Calculated properties

We ran HSE on amorphous indium silicon zinc oxide (In:Si:Zn = 3:1:2 in atomic ratio) with interstitial hydrogen (Fermi level at the conduction band minimum, against ½H2) (remark: a learned potential made the glass; the activation energy is too high, to judge by measurements on In-Ga-Zn oxides) and found that its sample-to-sample σ of the lowest-site formation energy plus long-range migration barrier, q = +1 is 0.08 eV.